Computed values

compound & space group & case & theory & remark & result \\
\hline
4H-SiC & - & Sn incorporated on the C sublattice (Sn_C), 4H, hex. C site, net charge +1, 1 unpaired spin, excl. free-carrier scattering, orientation avg. & r2SCAN + T-matrix and Boltzmann transport & this method missed its lab check on dopants that give free carriers; the defect's scattering is probably a little low; leaves out scattering by the defect's spin or reorientation; rough, as its electronic state depends on the k-points & phononic thermal conductivity at 300 K with 1 × 10¹⁷ defects per cubic centimeter 422 W m-1 K-1; lattice component of the thermal conductivity at 300 K with 1 × 10¹⁸ defects per cm³ 385 W m-1 K-1; phonon thermal conductivity at 300 K and a defect density of 1 × 10¹⁹ cm⁻³ 276 W m-1 K-1; lattice thermal conductivity κL (300 K, 1e20 defects/cm³) 121 W m-1 K-1 \\
beta-Ga2O3 & - & Co incorporated on the Ga sublattice (Co_Ga), neutral defect on the octahedrally coordinated Ga site, orientation-averaged & HSE06 (partly with r2SCAN force constants) + T-matrix and Boltzmann transport & the same calculation in r2SCAN missed its lab check & phononic thermal conductivity at 300 K with 1 × 10¹⁷ defects per cubic centimeter 16.2 W m-1 K-1; lattice component of the thermal conductivity at 300 K with 1 × 10¹⁸ defects per cm³ 16.2 W m-1 K-1; phonon thermal conductivity at 300 K and a defect density of 1 × 10¹⁹ cm⁻³ 16.2 W m-1 K-1; lattice thermal conductivity κL (300 K, 1e20 defects/cm³) 15.7 W m-1 K-1; phonon heat conductivity for 1 × 10²¹ defects per cubic centimeter at 300 K 12.8 W m-1 K-1 \\
wurtzite AlN & - & Mo incorporated on the Al sublattice (Mo_Al), 1 × 10^20 defects per cm^3, each with charge +1 and 2 unpaired electrons, no scattering by free carriers, mean over crystal directions & HSE06 (partly with r2SCAN force constants) + T-matrix and Boltzmann transport & the same calculation in r2SCAN missed its lab check on dopants that give free carriers; leaves out scattering by the defect's spin or reorientation & phonon thermal conductivity at 300 K with the defect's mass mismatch but unchanged force constants 157 W m-1 K-1 \\
beta-Si3N4 & - & Nb incorporated on the Si sublattice (Nb_Si), defect charge +1, conc. 1E20 cm-3, w/o free-carrier scattering, directional avg. & r2SCAN + T-matrix and Boltzmann transport & this method missed its lab check on dopants that give free carriers; the defect's scattering is probably a little low; may not be converged in the phonon mesh; this method makes the pure crystal's conductivity far too high & lattice thermal conductivity κL at 300 K including only the force-constant perturbation of the defect 116 W m-1 K-1 \\
bixbyite In2O3 & - & Hf incorporated on the In sublattice (Hf_In), In site with C2 symmetry, charge state +1, free-carrier scattering neglected, defect concentration 1 × 10²⁰ cm⁻³ & HSE06 (partly with r2SCAN force constants) + T-matrix and Boltzmann transport & the same calculation in r2SCAN missed its lab check on dopants that give free carriers; the defect's scattering is probably a little low & phonon thermal conductivity at 300 K with mean free paths limited to 20 nm by boundary scattering 3.68 W m-1 K-1; phonon thermal conductivity at 300 K with mean free paths limited to 100 nm by boundary scattering 6.02 W m-1 K-1; phonon thermal conductivity at 300 K with mean free paths limited to 1000 nm by boundary scattering 9.92 W m-1 K-1 \\
zinc-blende GaAs & F-43m & Mg on Ga's site, charge -1, no free-carrier scattering & HSE06 (partly with r2SCAN force constants) + T-matrix and Boltzmann transport & the same calculation in r2SCAN missed its lab check on dopants that give free carriers; the defect's scattering is probably a little low & phononic thermal conductivity at 300 K with 1 × 10¹⁷ defects per cubic centimeter 46.2 W m-1 K-1; lattice component of the thermal conductivity at 300 K with 1 × 10¹⁸ defects per cm³ 46.0 W m-1 K-1; phonon thermal conductivity at 300 K and a defect density of 1 × 10¹⁹ cm⁻³ 44.2 W m-1 K-1; lattice thermal conductivity κL (300 K, 1e20 defects/cm³) 33.6 W m-1 K-1; phonon heat conductivity for 1 × 10²¹ defects per cubic centimeter at 300 K 15.5 W m-1 K-1 \\
alpha-Al2O3 & R-3c & Sn on Al's site, charge -1, no free-carrier scattering, 1e20 defects/cm³, averaged over directions & HSE06 (partly with r2SCAN force constants) + T-matrix and Boltzmann transport & the same calculation in r2SCAN missed its lab check on dopants that give free carriers; the defect's scattering is probably a little low; may not be converged in the phonon mesh & lattice thermal conductivity κL at 300 K including only the force-constant perturbation of the defect 30.4 W m-1 K-1 \\
c-BN & - & P incorporated on the B sublattice (P_B), charge state 0, 1×10²⁰ defects per cm³ & HSE06 (partly with r2SCAN force constants) + T-matrix and Boltzmann transport & the same calculation in r2SCAN missed its lab check; from a small supercell, whose images affect the defect strongly & phonon thermal conductivity at 300 K with the defect's mass mismatch but unchanged force constants 539 W m-1 K-1; lattice thermal conductivity κL at 300 K including only the force-constant perturbation of the defect 481 W m-1 K-1 \\
cubic BAs & - & vacancy on As's site, +1 charge state, excluding phonon scattering by free carriers & PBEsol (partly with r2SCAN force constants) + T-matrix and Boltzmann transport & the same calculation in r2SCAN missed its lab check on dopants that give free carriers; rough, as it's largely extrapolated to long waves; from a small supercell, whose images affect the defect strongly; a lower structure may have been missed; this charge state may not be the stable one & phonon heat conductivity for 1 × 10²¹ defects per cubic centimeter at 300 K 29.7 W m-1 K-1 \\
zinc-blende GeSi & F-43m & Bi on Si's site, ordered model, charge +1, no free-carrier scattering & HSE06 (partly with r2SCAN force constants) + T-matrix and Boltzmann transport & the same calculation in r2SCAN missed its lab check on dopants that give free carriers; from a small supercell, whose images affect the defect strongly; the real, disordered material conducts heat much less well & phononic thermal conductivity at 300 K with 1 × 10¹⁷ defects per cubic centimeter 130 W m-1 K-1; lattice component of the thermal conductivity at 300 K with 1 × 10¹⁸ defects per cm³ 116 W m-1 K-1; phonon thermal conductivity at 300 K and a defect density of 1 × 10¹⁹ cm⁻³ 85.4 W m-1 K-1; lattice thermal conductivity κL (300 K, 1e20 defects/cm³) 40.8 W m-1 K-1; phonon heat conductivity for 1 × 10²¹ defects per cubic centimeter at 300 K 12.9 W m-1 K-1 \\
ZnInGaO4 & R3m, no. 160 & B incorporated on the In sublattice (B_In), ordered host, q = 0, B relaxes off-site to an interstitial-like position next to a vacancy, n_def = 1 × 10²⁰ cm⁻³, isotropic average & HSE06 (partly with r2SCAN force constants) + T-matrix and Boltzmann transport & the same calculation in r2SCAN missed its lab check; the real, disordered material conducts heat much less well & phonon thermal conductivity at 300 K with mean free paths limited to 20 nm by boundary scattering 4.48 W m-1 K-1; phonon thermal conductivity at 300 K with mean free paths limited to 100 nm by boundary scattering 7.01 W m-1 K-1; phonon thermal conductivity at 300 K with mean free paths limited to 1000 nm by boundary scattering 11.2 W m-1 K-1 \\
B1 MgO & - & N incorporated on the O sublattice (N_O), uncharged, spin magnetic moment 1 μB & HSE06 (partly with r2SCAN force constants) + T-matrix and Boltzmann transport & the same calculation in r2SCAN missed its lab check; leaves out scattering by the defect's spin or reorientation; the change in the bonds probably reaches beyond the atoms calculated & phononic thermal conductivity at 300 K with 1 × 10¹⁷ defects per cubic centimeter 54.8 W m-1 K-1; lattice component of the thermal conductivity at 300 K with 1 × 10¹⁸ defects per cm³ 54.7 W m-1 K-1; phonon thermal conductivity at 300 K and a defect density of 1 × 10¹⁹ cm⁻³ 53.6 W m-1 K-1; lattice thermal conductivity κL (300 K, 1e20 defects/cm³) 46.0 W m-1 K-1; phonon heat conductivity for 1 × 10²¹ defects per cubic centimeter at 300 K 26.0 W m-1 K-1 \\
diamond-cubic Ge & Fd-3m & Ga on Ge's site, charge -1, no free-carrier scattering & r2SCAN + T-matrix and Boltzmann transport & this method missed its lab check on dopants that give free carriers & phononic thermal conductivity at 300 K with 1 × 10¹⁷ defects per cubic centimeter 60.4 W m-1 K-1; lattice component of the thermal conductivity at 300 K with 1 × 10¹⁸ defects per cm³ 60.3 W m-1 K-1; phonon thermal conductivity at 300 K and a defect density of 1 × 10¹⁹ cm⁻³ 60.0 W m-1 K-1; lattice thermal conductivity κL (300 K, 1e20 defects/cm³) 57.0 W m-1 K-1; phonon heat conductivity for 1 × 10²¹ defects per cubic centimeter at 300 K 43.3 W m-1 K-1 \\
C & Fd-3m & Zn on C's site, charge -2, no free-carrier scattering, 1e20 defects/cm³ & PBEsol (partly with r2SCAN force constants) + T-matrix and Boltzmann transport & the same calculation in r2SCAN missed its lab check on dopants that give free carriers; from a small supercell, whose images affect the defect strongly & phonon thermal conductivity at 300 K with mean free paths limited to 20 nm by boundary scattering 63.3 W m-1 K-1; phonon thermal conductivity at 300 K with mean free paths limited to 100 nm by boundary scattering 167 W m-1 K-1; phonon thermal conductivity at 300 K with mean free paths limited to 1000 nm by boundary scattering 310 W m-1 K-1 \\
zinc-blende AlAs & F-43m & vacancy on Al's site, charge -3, no free-carrier scattering, 1e20 defects/cm³ & PBEsol (partly with r2SCAN force constants) + T-matrix and Boltzmann transport & the same calculation in r2SCAN missed its lab check on dopants that give free carriers; the defect's scattering is probably a little low; the change in the bonds probably reaches beyond the atoms calculated; a lower structure may have been missed; this charge state may not be the stable one & phonon thermal conductivity at 300 K with mean free paths limited to 20 nm by boundary scattering 5.29 W m-1 K-1; phonon thermal conductivity at 300 K with mean free paths limited to 100 nm by boundary scattering 9.36 W m-1 K-1; phonon thermal conductivity at 300 K with mean free paths limited to 1000 nm by boundary scattering 15.4 W m-1 K-1 \\
cubic AlP & - & Ge incorporated on the Al sublattice (Ge_Al), q = +1, defect density 1×10²⁰ cm⁻³, without phonon-carrier scattering & HSE06 (partly with r2SCAN force constants) + T-matrix and Boltzmann transport & the same calculation in r2SCAN missed its lab check on dopants that give free carriers & phonon thermal conductivity at 300 K with the defect's mass mismatch but unchanged force constants 62.2 W m-1 K-1 \\
wurtzite GaN & P63mc & Au on Ga's site, charge +1, 3 unpaired electrons, no free-carrier scattering, 1e20 defects/cm³, averaged over directions & PBEsol (partly with r2SCAN force constants) + T-matrix and Boltzmann transport & the same calculation in r2SCAN missed its lab check on dopants that give free carriers; the defect's scattering is probably a little low; leaves out scattering by the defect's spin or reorientation; from a small supercell, whose images affect the defect strongly & phonon thermal conductivity at 300 K with mean free paths limited to 20 nm by boundary scattering 15.9 W m-1 K-1; phonon thermal conductivity at 300 K with mean free paths limited to 100 nm by boundary scattering 33.2 W m-1 K-1; phonon thermal conductivity at 300 K with mean free paths limited to 1000 nm by boundary scattering 53.9 W m-1 K-1 \\
zinc blende AlSb & - & Ni interstitial (Ni_i), charge state 0, 1×10²⁰ defects per cm³ & HSE06 (partly with r2SCAN force constants) + T-matrix and Boltzmann transport & the same calculation in r2SCAN missed its lab check & κL (300 K, massless defect, IFC perturbation only) 39.1 W m-1 K-1 \\
wurtzite BeO & P6_3mc, no. 186 & Ga incorporated on the Be sublattice (Ga_Be), defect charge +1, conc. 1E20 cm-3, w/o free-carrier scattering, directional avg. & r2SCAN + T-matrix and Boltzmann transport & this method missed its lab check on dopants that give free carriers; the defect's scattering is probably a little low & phonon thermal conductivity at 300 K with mean free paths limited to 20 nm by boundary scattering 44.7 W m-1 K-1; phonon thermal conductivity at 300 K with mean free paths limited to 100 nm by boundary scattering 95.5 W m-1 K-1; phonon thermal conductivity at 300 K with mean free paths limited to 1000 nm by boundary scattering 143 W m-1 K-1 \\